| Crystal | Symmetry | System | Functional | Remark | Result | experimental value |
|---|---|---|---|---|---|---|
| TiGeO4 | I41/a | - | PET-OMat-S+D3(BJ) (machine-learned potential) | - | volume per atom 9.6 Å³ per atom | - |
| hafnium germanate | Cmmm | (001) biaxial strain, ε = +3% | DFT (r2SCAN) | - | minimum optical phonon frequency ω_min at the Γ point (imaginary modes negative) 151.1 1/cm | - |
| SrCaZnGa | F4̄3m | - | SevenNet-0 (machine-learned potential) | - | minimum optical phonon frequency ω_min at the Γ point (imaginary modes negative) 50.16 1/cm | - |
| CdY4Se7 | Cm | - | DFT (r2SCAN) | - | minimum optical phonon frequency ω_min at the Γ point (imaginary modes negative) 43.40 1/cm; ⟨ε_∞⟩ 7.620; mean long-wavelength refractive index 2.760 | - |
| PrMn2Ge2 | I4/mmm | - | hybrid DFT (HSE06) | - | magnetic moment 1.94 μB per atom | saturation moment per atom = 0.78 μB (ThCr2Si2 type, powder, 4.2 K, at 20 kOe, Faraday method) |
| GeSiC2 | R3m | +1% uniaxial strain along [0001] | DFT (r2SCAN) | without LO-TO splitting | highest Γ-point phonon frequency 885 1/cm | - |
| CdSO4 | Cmcm | on the lattice of CaSO4 | hybrid DFT (HSE06) | - | calculated bandgap 4.97 eV | - |
| MgHg2Te3 | Cmc21 | - | optB86b-vdW | - | formation energy per atom -0.32 eV per atom | - |
| LaZnGa2 | R-3m | on the lattice of LaAuGa2 | DFT-PBEsol | - | mean density of states in a window of roughly ±0.2 eV centred on E_F 0.382 states/eV per atom; mean Fermi speed 5.582 10⁵ m/s; ħω_p (directional average) 4.000 eV; free-carrier plasma energy in the ab plane 3.978 eV; Drude ħω_p (c-axis component) 4.044 eV; ρ × λ (directional average) 19.24 10⁻¹⁶ Ω m² | - |
| CuAl3P2Se2 | P-4m2 | - | hybrid DFT (HSE06) | - | calculated smallest direct gap 1.944 eV | - |
| Hf₂SnS₄Se₂ | Cm | - | DFT (LDA) | doubtful | conduction-band effective mass 0.67 m_e | - |
| KNaCu2Se2 | P-3m1 | - | DFT (LDA) | - | conduction-band effective mass 0.09 m_e | - |
| Zn₆SSe₄Te | P3m1 | - | Stillinger-Weber (force field) | - | G_VRH 33.22 GPa; aggregate Young's modulus Y (VRH) 87.53 GPa; elastic tensor component C11 138.5 GPa; elastic tensor component C12 65.27 GPa; elastic tensor component C13 50.24 GPa; elastic tensor component C33 116.2 GPa | - |
| Ta₃Ti₅ | P4/mmm | - | DFT-PBEsol | doubtful: it relaxed to a cell whose proportions differ from the given one's by over 8% | formation energy per atom 0.10 eV per atom | - |
| CrCo₂ | P6₃/mmc | - | DFT (r2SCAN) | - | mean density of states in a window of roughly ±0.2 eV centred on E_F 1.016 states/eV per atom; G_VRH 135.6 GPa; aggregate Young's modulus Y (VRH) 349.5 GPa; elastic tensor component C11 474.6 GPa; elastic tensor component C12 219.0 GPa; elastic tensor component C13 137.8 GPa | - |
| BaCu₄Sb₂ | Cmmm | - | DFT (r2SCAN) | - | formation energy per atom -0.30 eV per atom | - |
| NaGaSiO₄ | I4̄ | - | MACE-MPA-0 (machine-learned potential) | - | formation energy per atom -2.45 eV per atom | - |
| Ba2Sr2Ti2Se7S | P1 | - | DFT (r2SCAN) | doubtful | directionally averaged hole effective mass (harmonic mean) 1.251 m_e | - |
| KNaSnPbBr₆ | R3 | - | TASK | - | conduction-band effective mass 0.82 m_e | - |
| In5PSb4 | R3m | - | r2SCAN+SOC | - | volume per atom 33.2 Å³ per atom | - |
| Hg₂ZnSSe₂ | Imm2 | - | HISS+SOC | - | conduction-band effective mass 0.09 m_e | - |
| Sn2GeSi7 | R3m | - | vdW-DF2 | doubtful: the gap is so narrow that the bands may be inverted | conduction-band effective mass 0.18 m_e | - |
| Pd₄AuSn | C2/m | +1.5% axial strain in the [001] direction | hybrid DFT (HSE06) | - | mean density of states in a window of roughly ±0.2 eV centred on E_F 0.289 states/eV per atom; total energy per atom referenced to zero strain 0.795 meV atom⁻¹; stress along the uniaxial loading direction (positive for tension) 1.065 GPa | - |
| LiTl₂GaF₆ | P3̄m1 | - | DFT (r2SCAN) | - | volume per atom 15.1 Å³ per atom | - |
| Ga2NAs | P3m1 | +0.5% biaxial strain in the (0001) plane | DFT-PBEsol | - | electron-phonon resistivity at 300 K 43.2 μΩ cm | - |
| LaCuAuAg | R3m | - | r2SCAN+SOC | - | volume per atom 21.7 Å³ per atom | - |
| ordered HfS₀.₆SeTe₀.₄ | P3m1 | - | HSE06+D3(BJ) | - | calculated bandgap 0.00 eV | - |
| L12-ordered Pt₃Co | - | - | OFR2 | - | mean density of states in a window of roughly ±0.4 eV centred on E_F 0.991 states/eV per atom; spin polarization P close to the Fermi level -24.72 %; largest atomic spin magnetic moment 2.124 μ_B | ordered moment = 1.64 μB (Cu3Au type, for Co, atomically ordered) |
| ErGeS | P4/nmm | - | HSEsol | - | magnetic moment 0.99 μB per atom | - |
| SrCa2As2P | Amm2 | - | DFT-PBEsol | - | incompressibility 50 GPa | - |
| ordered Cd₀.₆Zn₀.₄Se₀.₆S₀.₂Te₀.₂ | Cm | -1% axial strain in the [010] direction | DFT (r2SCAN) | - | total energy per atom referenced to zero strain 0.464 meV atom⁻¹; stress along the uniaxial loading direction (positive for tension) -0.562 GPa | - |
| ordered Ga₀.₅Al₀.₅BP₂ | Pm | - | hybrid DFT (HSE06) | - | calculated smallest direct gap 1.384 eV | - |